Cs3BiO3 in P213 | r2SCAN+rVV10 | EFG V$_{zz}$ (Bi): -47.2 ×10²¹ V/m² | η$_{Q}$(Bi): 0.00 | Bi quadrupolar coupling constant C$_{Q}$ (absolute value): 481 MHz | highest zero-field quadrupole resonance frequency of the Bi nuclei: 80.2 MHz | EFG V$_{zz}$ (O): 8.83 ×10²¹ V/m² | η$_{Q}$(O): 0.14
tetragonal Sc$_{2}$FeRh$_{9}$ in P4/mmm | r²SCAN | EFG V$_{zz}$ (Sc): 0.00 ×10²¹ V/m² | EFG V$_{zz}$ (Fe): 0.26 ×10²¹ V/m² | η$_{Q}$(Fe): 0.00
trigonal LiCaGaF$_{6}$ in P-31c | r²SCAN | EFG V$_{zz}$ (Li): -0.022 ×10²¹ V/m² | η$_{Q}$(Li): 0.00 | Li quadrupolar coupling constant C$_{Q}$ (absolute value): 0.022 MHz | highest zero-field quadrupole resonance frequency of the Li nuclei: 0.011 MHz | EFG V$_{zz}$ (Ca): -1.02 ×10²¹ V/m² | η$_{Q}$(Ca): 0.00
NbSb2 in I4/mcm | r²SCAN | EFG V$_{zz}$ (Nb): -4.94 ×10²¹ V/m² | η$_{Q}$(Nb): 0.00 | Nb quadrupolar coupling constant C$_{Q}$ (absolute value): 38.2 MHz | highest zero-field quadrupole resonance frequency of the Nb nuclei: 6.37 MHz | EFG V$_{zz}$ (Sb): -12.6 ×10²¹ V/m² | η$_{Q}$(Sb): 0.87
tetragonal MgZrTi in P4/nmm | r²SCAN | EFG V$_{zz}$ (Mg): -1.01 ×10²¹ V/m² | η$_{Q}$(Mg): 0.00 | Mg quadrupolar coupling constant C$_{Q}$ (absolute value): 4.86 MHz | highest zero-field quadrupole resonance frequency of the Mg nuclei: 1.46 MHz | EFG V$_{zz}$ (Zr): -3.12 ×10²¹ V/m² | η$_{Q}$(Zr): 0.00
hexagonal La$_{3}$RhIr$_{2}$Sn$_{3}$ in P-62m | r²SCAN | EFG V$_{zz}$ (Sn): -11.3 ×10²¹ V/m² | η$_{Q}$(Sn): 0.41
cubic Tl$_{3}$SbSe$_{3}$ in P2$_{1}$3 | r2SCAN+rVV10 | EFG V$_{zz}$ (Sb): -19.4 ×10²¹ V/m² | η$_{Q}$(Sb): 0.00 | Sb quadrupolar coupling constant C$_{Q}$ (absolute value): 255 MHz | highest zero-field quadrupole resonance frequency of the Sb nuclei: 76.4 MHz | EFG V$_{zz}$ (Se): 24.6 ×10²¹ V/m² | η$_{Q}$(Se): 0.21
monoclinic Y$_{4}$GaSbTe$_{2}$ in P2/m | r2SCAN+rVV10 | EFG V$_{zz}$ (Ga): 4.75 ×10²¹ V/m² | η$_{Q}$(Ga): 0.11 | Ga quadrupolar coupling constant C$_{Q}$ (absolute value): 19.6 MHz | highest zero-field quadrupole resonance frequency of the Ga nuclei: 9.84 MHz | EFG V$_{zz}$ (Sb): 2.06 ×10²¹ V/m² | η$_{Q}$(Sb): 0.01
triclinic La(SeO$_{3}$)F in P-1 | r²SCAN | EFG V$_{zz}$ (La): -2.65 ×10²¹ V/m² | η$_{Q}$(La): 0.60 | La quadrupolar coupling constant C$_{Q}$ (absolute value): 13.2 MHz | highest zero-field quadrupole resonance frequency of the La nuclei: 2.73 MHz | EFG V$_{zz}$ (Se): -35.7 ×10²¹ V/m² | η$_{Q}$(Se): 0.16
triclinic C$_{16}$H$_{8}$BrClF$_{3}$NO in P-1 | r2SCAN+rVV10 | EFG V$_{zz}$ (Cl): 34.1 ×10²¹ V/m² | η$_{Q}$(Cl): 0.10 | Cl quadrupolar coupling constant C$_{Q}$ (absolute value): 67.4 MHz | highest zero-field quadrupole resonance frequency of the Cl nuclei: 33.8 MHz
orthorhombic Ba$_{2}$Zn$_{3}$Al$_{5}$ in Ibam | r²SCAN | EFG V$_{zz}$ (Ba): 3.58 ×10²¹ V/m² | η$_{Q}$(Ba): 0.03 | Ba quadrupolar coupling constant C$_{Q}$ (absolute value): 20.4 MHz | highest zero-field quadrupole resonance frequency of the Ba nuclei: 10.2 MHz
Ba5PtAu2O in Cmc21 | r²SCAN | EFG V$_{zz}$ (O): -1.06 ×10²¹ V/m² | η$_{Q}$(O): 0.56 | O quadrupolar coupling constant C$_{Q}$ (absolute value): 0.657 MHz | highest zero-field quadrupole resonance frequency of the O nuclei: 0.187 MHz
Tl2Sn(PO4)2 in P-3 | r²SCAN | EFG V$_{zz}$ (Tl): 2.25 ×10²¹ V/m² | η$_{Q}$(Tl): 0.00 | EFG V$_{zz}$ (Sn): -0.64 ×10²¹ V/m² | η$_{Q}$(Sn): 0.00 | EFG V$_{zz}$ (P): -2.50 ×10²¹ V/m² | η$_{Q}$(P): 0.00
monoclinic YCuGa in C2/m | r²SCAN | EFG V$_{zz}$ (Y): 3.04 ×10²¹ V/m² | η$_{Q}$(Y): 0.27 | EFG V$_{zz}$ (Cu): 4.08 ×10²¹ V/m² | η$_{Q}$(Cu): 0.16 | Cu quadrupolar coupling constant C$_{Q}$ (absolute value): 21.7 MHz | highest zero-field quadrupole resonance frequency of the Cu nuclei: 10.9 MHz
monoclinic Cs$_{2}$Au$_{2}$Hg in C2/c | r²SCAN | EFG V$_{zz}$ (Cs): 6.09 ×10²¹ V/m² | η$_{Q}$(Cs): 0.75 | Cs quadrupolar coupling constant C$_{Q}$ (absolute value): 0.505 MHz | highest zero-field quadrupole resonance frequency of the Cs nuclei: 0.102 MHz
hexagonal MoCrGaC in P-6m2 | r²SCAN | EFG V$_{zz}$ (Mo): 3.06 ×10²¹ V/m² | η$_{Q}$(Mo): 0.00 | Mo quadrupolar coupling constant C$_{Q}$ (absolute value): 1.63 MHz | highest zero-field quadrupole resonance frequency of the Mo nuclei: 0.489 MHz | EFG V$_{zz}$ (Cr): 2.00 ×10²¹ V/m² | η$_{Q}$(Cr): 0.00